First-principles data

1. LaCmCl6 (space group P-6): PBEsol (remark: doubtful) me* 7.31 m_0
2. CdHgS2 (space group Fdd2): PBEsol (remark: doubtful: the gap is so narrow that the bands may be inverted) me* 0.03 m_0
3. SnGe2SiTe2S6 (space group P1): r2SCAN me* 0.84 m_0
4. W3Mo2S7Se3 (space group Cm), sheet, 1 layer: optB88-vdW me* 0.46 m_0
5. Sr2Mo3WS12 (space group C2): PBEsol me* 0.37 m_0
6. CuIrS2 (space group P21/m): LDA me* 0.34 m_0
7. InAl2GaP3Sb (space group Pm): HSE06 me* 0.17 m_0
8. NbCoTe2 (space group P3m1): LDA me* 0.74 m_0
9. ordered BaAs2.5P0.5 (space group Cm): r2SCAN me* 0.38 m_0
10. HgSe (space group Pnma): rev-vdW-DF2 (remark: doubtful: the gap is so narrow that the bands may be inverted) me* 0.10 m_0 [expt.: HgSe (F-43m): electron mass = 0.03 m_e (density-of-states)]
11. Cu2AgInTiSe4 (space group P-42m): SCAN me* 0.75 m_0
12. Mo4S2Te5Se (space group Pm): rVV10 me* 0.61 m_0
13. Hf2Ti2Ni4Si3Ge (space group Cm): r2SCAN (remark: doubtful) me* 0.79 m_0
14. SnZnSSe (space group P3m1), nanosheet, 2-layer: HISS (remark: doubtful) me* 0.56 m_0
15. HfZr7N8O4 (space group Imm2): PBEsol (remark: doubtful: it relaxed to a cell whose proportions differ from the given one's by over 8%) me* 0.32 m_0
16. ordered Mg0.5Cd0.5I2 (space group P2/m): r2SCAN me* 0.42 m_0
17. K2SCl6 (space group C2/m): mBEEF (remark: doubtful) me* 0.61 m_0
18. TlHCl2 (space group P2_1/m): r²SCAN+rVV10 me* 0.54 m_0
19. Bi2SSeI2 (space group Pm): r²SCAN+rVV10 me* 0.29 m_0
20. YInSe2 (space group R3m): HISS me* 0.48 m_0
21. BaSrAgBi (space group F-43m): r2SCAN (remark: doubtful: the gap is so narrow that the bands may be inverted) me* 0.14 m_0
22. ScHI2 (space group R3m): LDA (remark: doubtful) me* 1.01 m_0
23. InSbSe (space group Pm), nanosheet, layer number N = 1: HISS me* 0.22 m_0
24. Ca2OCl2 (space group P-3m1): r²SCAN+D3(BJ) me* 0.84 m_0
25. In4AlGa7P6As6 (space group P1): PBEsol me* 0.07 m_0
26. ordered SrTe2.5Se0.5 (space group Cmm2): PBEsol me* 0.19 m_0
27. KNaPdSe2 (space group Cmc2_1): HISS me* 0.58 m_0
28. TlHfS2F (space group P2_1/m): r2SCAN (remark: doubtful) me* 0.76 m_0
29. YAgS2 (space group P-42_1m): HISS me* 0.54 m_0
30. Ca3PbMo2O10 (space group Pmm2): rev-vdW-DF2 (remark: doubtful) me* 1.81 m_0
31. FeWO4Cl (space group P4/nmm): HISS (remark: not the ground state; doubtful) me* 1.40 m_0
32. AgNCO (space group P2_1/m), nanosheet, 3-layer: HISS me* 0.95 m_0